Simulation summary

According to PET-MAD-S 1.6 (machine-learned potential), Ga3PSb2 (space group Imm2) has a volume of 26 Å³/atom.